amorphous In-Zn mixed oxide with a molar In-to-Zn ratio of 2:1, Zn atom (neighbours O at 1.99, 2.00 and 2.02 Å; H at 1.67 Å; nearest metal Zn at 3.02 Å; 1.67 Å from the defect) at interstitial H (charge -1; as H on metal; nearest metals Zn at 1.7 Å, In at 2.0 Å, Zn at 2.5 Å, In at 3.1 Å and In at 3.3 Å)
functional: r2SCAN
remark: not checked against measurements; a learned potential made the glass; usually not the lowest form at this charge; includes a lasting rearrangement of the glass; without the cell's charged background, about 0.2 eV higher per unit of positive charge; with the core hole its sign may differ
initial-state chemical shift of the Zn 1s binding energy from its mean in the defect-free film: 0.34 eV
Zn 1s binding energy shift without final-state effects, relative to the same atom in the absence of the defect: 0.36 eV

SiHI2 adsorbate on a tetragonal WSi2(112) slab with Si termination and a pre-existing I adlayer of 5.6 atoms nm⁻², cell cross-section 1.24 nm^2
functional: RPBE//rev-vdW-DF2
remark: the same calculation in rev-vdW-DF2 missed its lab check on clean surfaces; the surface itself rearranges; the layer rearranges into a higher form than its reference, and a lower one may exist; an adsorbed state may be short-lived; the layer has a lower arrangement that the search missed; may include a further rebuilding of the surface
change in adsorption energy relative to the clean surface (positive = weaker binding): 2.29 eV

amorphous Ga-Zn mixed oxide with a molar Ga-to-Zn ratio of 1:5, Zn atom (bonded to 4 O; 3.24 Å from the defect) at an O vacancy (charge +2; the missing O was bonded to 1 Ga and 2 Zn; nearest metals Ga at 2.4 Å, Zn at 2.7 Å, Zn at 2.7 Å, Zn at 2.7 Å and Zn at 2.8 Å)
functional: HSE06 on r2SCAN geometries
remark: such values missed their lab check; a learned potential made the glass
⁶⁷Zn quadrupole coupling constant (C_Q): -9.9 MHz

gas-phase dissociation CoF(iPr-amd)⁻ → CoF + iPr-amd⁻, iPr-amd: N,N'-diisopropylacetamidinato
functional: ωB97M-V//ωB97X-D3(BJ)
remark: not checked against measurements; a ground state's spin is unsure; spin-contaminated
D(0 K): 2.87 eV

a free-standing (001) film of 6 cation layers cut from polar orthorhombic (Pca21) ZrO2, polar axis c, 1×2 cell, with 2 × (OH⁻ added on the positive face and H⁺ added on the negative face), doped with 2 Y for Zr and 1 O vacancy per 53 Å² cell, dopants in the outermost cation layer at the polarization's positive face
functional: r2SCAN+rVV10
remark: not checked against measurements; includes a lasting rearrangement of the host
average effective coordination number of Y: 5.75
mean Y bond distance: 2.289 Å
average atoms-in-molecules (AIM) charge on yttrium: 2.25 e
min. Y–Y pair distance: 3.70 Å
shortest Y–V_O distance: 2.48 Å
average change in host bond vectors far from the dopant sites: 0.02 Å

Al1 Rh1 [Pm-3m], vacancy-mediated Ti diffusion, substitutional on the Rh site, paired with V_Rh
functional: RPBE on r2SCAN geometries
remark: the same calculation in r2SCAN missed its lab check; an upper bound
E_a for diffusion at constant c_v: 3.13 eV

gaseous Ru(C2H5)(CH3S)(CO)2
functional: ωB97X-D3(BJ)
dipole moment: 1.84 D

tetragonal rutile SnO2, Zn dopant on a Sn site next to a Ga dopant on a Sn site, charge -2, spin 1/2, about Cs symmetry, nucleus: O with 1 Ga at 2.09 Å, 1 Sn at 2.14 Å and 1 Zn at 2.29 Å, with the most spin
functional: HSE06
¹⁷O hyperfine coupling (A_xx + A_yy + A_zz)/3: -50.9 MHz
¹⁷O anisotropic hfi parameter (A∥ − a)/2: -135 MHz
¹⁷O NQCC: -14.3 MHz
EFG asymmetry parameter η: 0.38
Voronoi atomic spin population ρ: 0.937 electrons
integrated s spin density inside the atomic PAW sphere: 0.013 electrons

reaction Rh(EtCp)(chd)* → Rh(cyclo[C(CHCH3)CHCHCHCH])(chd)* + H* on Rh(111) precovered with 5.7 NH per nm², 1.57 nm² cell, chd: 1,3-cyclohexadiene
functional: harmonic transition-state theory on r2SCAN+rVV10//rev-vdW-DF2
remark: the same calculation in rev-vdW-DF2 missed its lab check on clean surfaces' barriers; the barrier may be too high, as the path starts above the reactants' lowest state; the slab's lower magnetic state isn't used; may be too fast, as any rise to the separated fragments isn't counted
decadic logarithm of the forward rate coefficient in s⁻¹ at 200 °C: 4.1
decadic logarithm of the forward rate coefficient in s⁻¹ at 300 °C: 5.7
decadic logarithm of the forward rate coefficient in s⁻¹ at 400 °C: 6.8

the aqueous cleavage of the Si-N bond of SiCl(OH)2-NHSiH3 (a cluster model of nitride with leftover Cl) by HF with HCl, 3 further explicit waters, etchant at 1 mol/L, its parts already together, associative path
functional: r2SCAN-D4/SMD//B3LYP-D4
remark: this method missed its lab check
relative Gibbs energy of the pre-reactive complex (25 °C, separated reactants as zero): 16.9 kJ/mol
G(TS1) − G(separated reactants) for Si–F formation at 25 °C: 41.7 kJ/mol
Gibbs free energy of the intermediate (adduct) relative to the separated reactants at 25 °C: -24.7 kJ/mol
Gibbs energy at 25 °C of the second transition state, where the silicon–nitrogen bond breaks, referenced to infinitely separated reactants: -2.4 kJ/mol
relative Gibbs energy of the post-reaction complex (25 °C, separated reactants as zero): -66.0 kJ/mol

rock-salt TiC, Y dopant on a Ti site
functional: PBEsol
remark: not checked against measurements
defect relaxation volume: 10.2 Å³
biaxial strain coefficient of the formation energy, (001) plane, tensile strain positive: -266 meV/%
strain coefficient of the formation energy for uniaxial stress along [100], tension positive: -109 meV/%

zinc-blende ZnS [F-43m], In on Zn's site
functional: r2SCAN
shortest In–S separation, defect charge +1: 2.45 Å
off-centre displacement of the In atom at charge +1: 0.02 Å

vapor-phase ligand metathesis of MoO2F2 with SiH2I2 giving MoO2FI and SiH2FI
functional: ωB97X-D3(BJ)
singlet TS entropy relative to isolated reactants (T = 298 K, p = 1 bar): -173.9 J/(mol K)
zero-point energy correction to the activation enthalpy from separated reactants (singlet pathway): 3.0 kJ/mol

amorphous phase of In-Ga-Zn-O with 2:3:1 cation stoichiometry, O atom (bonded to 2 Ga and 1 Zn; 3.65 Å from the defect) at interstitial H (charge +1; as a hydroxyl; nearest metals Zn at 2.3 Å, Ga at 2.6 Å, In at 2.6 Å, In at 2.7 Å and Ga at 2.9 Å)
functional: r2SCAN
remark: not checked against measurements; a learned potential made the glass; without the cell's charged background, about 0.2 eV higher per unit of positive charge; with the core hole its sign may differ
initial-state chemical shift of the O 1s binding energy from its mean in the defect-free film: -0.03 eV
O 1s binding energy shift without final-state effects, relative to the same atom in the absence of the defect: 0.14 eV

amorphous In-Zn mixed oxide with a molar In-to-Zn ratio of 1:5, O atom (neighbours Zn at 1.90 Å (which has 3 O), Zn at 1.98 Å (4 O), Zn at 2.02 Å (4 O), In at 2.44 Å (6 O); 2.45 Å from the defect) at an O vacancy (charge +2; the missing O was bonded to 4 Zn; nearest metals Zn at 2.0 Å, Zn at 2.1 Å, Zn at 2.3 Å, Zn at 2.5 Å and Zn at 3.3 Å)
functional: r2SCAN
remark: such values missed their lab check; a learned potential made the glass; includes a lasting rearrangement of the glass
¹⁷O QCC (C_Q): -1.68 MHz
EFG asymmetry parameter η: 0.63

Al3 Ga1 P4 [P-43m], Rh dopant on an Al site, ordered alloy
functional: r2SCAN
remark: this charge state isn't settled
shortest Rh–P separation, defect charge 0: 2.32 Å
off-centre displacement of the Rh atom at charge 0: 0.00 Å

monoclinic ZrO2 [P21/c], Ca on Zr's site next to Cl on O's site, charge 0, spin 1/2, on the O site with 3 Zr at a mean 2.09 Å, about C1 symmetry, nucleus: Zr with 7 O at 2.05 to 2.25 Å, 4.5 Å from the atom with the most spin
functional: HSE06
remark: this charge is never the stable one
quadrupole interaction constant eQV_zz/h for zirconium-91: -24.1 MHz
EFG asymmetry parameter η: 0.30
Voronoi atomic spin population ρ: 0.003 electrons
integrated s spin density inside the atomic PAW sphere: 0.001 electrons
p-orbital spin population in the atom's PAW sphere: 0.001 electrons
integrated d spin density inside the atomic PAW sphere: 0.001 electrons

individual manganese atom adsorbed on the (110) surface of copper under an equibiaxial compressive strain of 3%
functional: transition-state theory on PBEsol with r2SCAN+rVV10's prefactor
remark: not checked against measurements; only a scale, as the barrier is under 3 kT
hop frequency per pathway in the easiest direction at 400 °C: 1e+11 s⁻¹

amorphous Al3O3N, reaction Al-N + NH3 → Al-NH2 + H-N of one molecule with one Al-N bond, at one 1.88 Å bond picked for a low transition state and for a low product, with the attacked Al bonded to 4 O and 1 N, and the leaving N to 4 Al at angles of 89°, 109° and 110° to the bond
functional: rev-vdW-DF2 on r2SCAN+rVV10 geometries
remark: the same calculation in r2SCAN+rVV10 missed its lab check on reaction energies; a learned potential made the glass; other bonds change too; the search is unsure in glasses with a metal; the attacked bond doesn't fully break
ΔE_rxn (vs. free molecule + empty glass, negative = favourable): -0.90 eV

the aqueous cleavage of the Ga-O bond of GaF2(H2O)-OGa(OH)2(H2O) (a cluster model of Ga2O3) by HF with H3O⁺, 3 further explicit waters, etchant at 1 mol/L, its parts already together, a path on which the metal first binds the new group
functional: ωB97M-V/SMD//B3LYP-D4
remark: this method missed its lab check; includes the metal's uptake of water; the metal may hold too few waters; forms with a further bridge, which can be much lower, were left out
relative Gibbs energy of the post-reaction complex (25 °C, separated reactants as zero): -68.0 kJ/mol

(0001)-oriented wurtzite AlN between short-circuited titanium-terminated TiN(111) electrodes, 8 cation planes thick, rock-salt TiN strained to fit the film, abrupt single-domain model, with 1/3 N removed for each outermost cation at its top interface, polarized away from the top interface
functional: RPBE on r2SCAN+rVV10 geometries
remark: not checked against measurements; includes any change in the interface's reconstruction
energy change from the stoichiometric interface (relative to N2 at 0 K, uncorrected): 3.20 eV per N removed

TS3 of OH⁻ attack on the Si-Si bond of the silicon cluster model SiF3-SiH2SiH3 in aqueous solution, 3 further explicit waters, etchant at 1 mol/L, associative path; at this point: Si-Si breaks
functional: ωB97M-V/SMD//B3LYP-D4
Wiberg index of the scissile Si–Si bond to the leaving group: 0.17
IAO partial charge of the central Si: 2.04 e
charge of the departing Si atom in the intrinsic atomic orbital basis: -0.34 e

BN [F-43m], C on B's site next to a vacancy of B, charge 0, spin 1, about Cs symmetry, nucleus: B with 4 N at 1.51 to 1.60 Å, 4.01 Å from the atom with the most spin, mean of 2 alike
functional: r2SCAN on HSE06 geometries
C_Q(¹¹B): -0.72 MHz
Voronoi atomic spin population ρ: -0.004 electrons

GaSb (F-43m) with Te on 6.25% of the Sb sites (1.1×10²¹ cm⁻³), periodic array of neutral dopants, at the undoped r2SCAN+rVV10 lattice, no spin-orbit coupling
functional: r2SCAN
remark: the same calculation in HSE06 missed its lab check; the sampled k-points may miss some valleys
optical gap widening in a charged cell of the undoped host with as many extra electrons and a uniform positive background: 0.699 eV
optical effective mass for the same electron doping modelled by a uniform neutralising background instead of dopants: 0.204 m₀
unscreened plasma energy E_p of the undoped host with an equal conduction-electron density on a uniform positive background: 2.73 eV